Calculated properties

| Formula | Space group | Theory | Remark | Mean electron mass [m_e] |
|---|---|---|---|---|
| rhombohedral Ir₃CoSb₄Se₄ | R3, rhombohedral | DFT (PBEsol) | - | 0.37 |
| tetragonal Al₂GaYN₄ | P4̄2m, tetragonal | r2SCAN meta-GGA | - | 0.25 |
| monoclinic Rb₂Cs₂HFBr₂ | P2/m, monoclinic | r2SCAN meta-GGA | - | 1.05 |
| Ba3SnS4O | R3m | r2SCAN meta-GGA | - | 0.48 |
| rhombohedral Zn₃Cd₄Te₇ | R3m, rhombohedral | r2SCAN meta-GGA | - | 0.10 |
| CsScTe2 | P63/mmc | r2SCAN meta-GGA | - | 0.61 |
| Cs2PuBr5Cl | Cm | r2SCAN meta-GGA | doubtful | 2.71 |
| hexagonal IrRbTe₂ | P6₃/mmc, hexagonal | HSE06 hybrid DFT | - | 0.25 |
| cubic La₂CaO₄ | Fd3̄m, cubic | MS0 | - | 0.90 |
| tetragonal K₂TeBr₄I₂ | I4/m, tetragonal | DFT (PBEsol) | - | 0.54 |
| Y2ScCuAg2O6 | C2 | DFT (PBEsol) | - | 0.66 |
| tetragonal GaCs₂Cl₅ | I4mm, tetragonal | HSE06 hybrid DFT | - | 0.63 |
| BaSnF4 | P4/mmm | r2SCAN meta-GGA | - | 0.53 |
| RbAgSe | P4/nmm | AM05 | - | 0.14 |
| rhombohedral ZnCdBe₂Se₄ | R3m, rhombohedral | DFT (PBEsol) | - | 0.14 |
| Ca6AlGa3As8 | P1 | DFT (PBEsol) | - | 0.36 |